PW91 predicts that CuSb2GaSe5 in P3m1 (remark: doubtful: it includes the strain energy of another functional's geometry) has a formation energy of -0.2 eV per atom.

LDA predicts that CaCoNiAs2 in I-4m2 (biaxial ε_∥ = +2%, (110) plane) has a net magnetic moment of 0.1 μB per atom.

MACE-MPA-0 (machine-learned potential) gives ordered Si0.5Sn0.5 in P-6m2 a bulk modulus of 57 GPa.

WC predicts that MoC in P63/mmc (on the lattice of MoN) has a density of states within about 0.4 eV of the Fermi level of 0.351 states/eV per atom.

LDA predicts that Tl2Cu2Cl3Br3 in Cm (remark: without LO-TO splitting) has a highest zone-center phonon frequency of 267 cm⁻¹.

r2SCAN+SOC predicts that LaIn2N3 in P-3m1 (P-3m1-ordered, unlike-pair fraction 33%) has a computed band gap of 0.7 eV.

PBE predicts that TiAl2 in Cmmm (+1.2% uniaxial strain along [100]) (remark: without LO-TO splitting) has a highest zone-center phonon frequency of 347 cm⁻¹.

PBE0 gives LiOH in Cmcm a computed smallest direct gap of 6.473 eV.